Calculations on CuNiBaGe2 (I-4m2, no. 119) with r²SCAN yield an average QTAIM atomic volume of Ba of 26.3 Å3, an average QTAIM atomic volume of Ni of 15.6 Å3, an average QTAIM atomic volume of Cu of 15.2 Å3 and an average QTAIM atomic volume of Ge of 23.0 Å3.
Calculations on Cs2AgYBr6 (Fm-3m) with r²SCAN yield an electronic band gap at the r2SCAN level without SOC of 3.93 eV.